## Ca3Ga4O9 (P-1)
derived from a search for surface states (r2SCAN) results
surface-to-bulk band gap ratio (semilocal DFT): 92 %

## SrLa23Al72 (P-6m2)
r2SCAN results
magnetization M: 0.00 μB per atom

## CsTbZnSe3(011) surface (Cmcm)
r2SCAN results
γ_surf: 0.39 J/m²

## TbFe2GeN (Cmcm)
r2SCAN results
density: 8.38 g/cm^3
E_compound − E_competing phases: 68 meV atom⁻¹
electronic DOS g(EF): 0.08 per eV per atom

## half-Heusler HfCoBi
r2SCAN results
density: 12.74 g/cm^3
E_compound − E_competing phases: -47 meV atom⁻¹
E_coh per atom: 4.78 eV/atom

## Ca8La8NiCo7Nb8O48 (P1)
r2SCAN+U results
density: 5.72 g/cm^3
E_compound − E_competing phases: -1 meV atom⁻¹

## Au2(SeO3)2(SeO4) (Cmc21), vanadium dopant on a selenium site
r2SCAN+rVV10, against HSE06's band edges results
EC − ED: 0.90 eV
acceptor energy level EA measured from the top of the valence band: 1.78 eV
depth ΔE of the deepest defect level from the closer of Ec and Ev: 0.90 eV
peak emission energy Eem of the defect: 1.33 eV
classical energy barrier to non-radiative capture at the defect: 0.98 eV

## Hf4AuC2N (R-3m)
r2SCAN results
density: 13.90 g/cm^3
E_compound − E_competing phases: 36 meV atom⁻¹
E_coh per atom: 7.34 eV/atom
electronic DOS g(EF): 0.38 per eV per atom

## CaFe2Si4O12 (C2)
r2SCAN+U results
cell volume per atom: 11.3 A^3/atom

## TlSn2Te3 (Immm)
r2SCAN results
magnetization M: 0.00 μB per atom

## YZrSb(001) surface (I4/mmm)
RPA, on RPBE's structures results
adsorption energy of CO in the random phase approximation: -0.71 eV

## CeCo3B2 (P6/mmm)
r2SCAN results
E_form: -0.39 eV/atom

## Ta2Al3 (C2/m)
r2SCAN results
cell volume per atom: 16.4 A^3/atom

## Cd5TeS4 (I-4m2)
HSE06 with spin-orbit coupling where it matters, averaged at 300 K, over all directions results
⟨mh*⟩ (HSE06): 0.59 mₑ

## KLi2BO3 (Pnma)
r2SCAN results
magnetization M: 0.00 μB per atom

## ScNb3O9 (P21/m)
HSE06 results
computed smallest valence-to-conduction band separation at the same k-point: 4.93 eV
density: 4.58 g/cm^3
E_compound − E_competing phases: 102 meV atom⁻¹